Computed values

NbAgCo3Ni (R3m), +1.5% biaxial strain in the (0001) plane / CHGNet 0.3.0 (machine-learned potential) (remark: without LO-TO splitting) / top zone-centre optical mode 286 cm^-1